DFT results

crystal & symmetry & theory & remark & heat of formation [eV atom⁻¹] \\
\hline
AgZnSO4F & C2/c & PBEsol+D3 & - & -1.41 \\
ScNi4In & F-43m & SCAN & - & -0.43 \\
BeZn5S4Se2 & P3m1 & DFT (PBEsol) & - & -0.79 \\
ordered ZrS0.5Se1.5 & P-3m1 & HSE06 hybrid DFT & doubtful: it includes the strain energy of another functional's geometry & -1.60 \\
Ga7P2As3Sb2 & R3m & DFT (PBEsol) & - & -0.24 \\
Cu2HgGeTe2SSe & Cm & r2SCAN meta-GGA & - & -0.22 \\
Be2CdSSe2 & Cmc2_1 & PET-MAD-S 1.6 (machine-learned potential) & - & -0.93 \\
KNa2AsO4 & I-42m & DFT-LDA & - & -1.92 \\
LaRuNiP2 & I-4m2 & DFT-LDA & - & -1.02 \\
NaAgCdPbO4 & I-4 & r2SCAN meta-GGA & - & -0.94 \\
cubic antiperovskite Ca3SnO & - & DFT (PBEsol) & - & -1.71 \\
MgGeN2 (magnesium germanium nitride) & R3m & DFT (PBEsol) & - & -0.48 \\
PdAuZn & I4mm & r2SCAN+SOC & - & -0.36 \\
V2ZnPd5 & I4/mmm & vdW-DF2 & - & -0.17 \\
Ag4CuAu3Bi4 & I-42m & PBEsol+D3 & doubtful: it includes the strain energy of another functional's geometry & 0.07 \\
SrGaB2S6 & R-3 & rVV10 & doubtful: it includes the strain energy of another functional's geometry & -0.77 \\